According to MACE-MPA-0 (machine-learned potential), rhombohedral YPdGa2 [R-3m] has a bulk elastic modulus of 78 GPa.